OH on the Al-terminated (100) surface of NiAl; rev-vdW-DF2; shortest interfacial O–Al bond, adsorbate O to surface Al 1.93 Å; r(O–H) within the adsorbate 0.98 Å
Al(hfac)(CH3)2 adsorbed on Al/Cu-terminated η2-CuAl(001) (axes b < c < a), hfac: hexafluoroacetylacetonate; rev-vdW-DF2; shortest interfacial O–Al bond, adsorbate O to surface Al 1.92 Å; shortest interfacial C–Al bond, adsorbate C to surface Al 2.19 Å; length of the longest Al-C bond within the adsorbed species 1.97 Å; length of the longest Al-O bond within the adsorbed species 1.92 Å; length of the longest O-C bond within the adsorbed species 1.46 Å; r_max(C–C), adsorbate-internal bonds 1.52 Å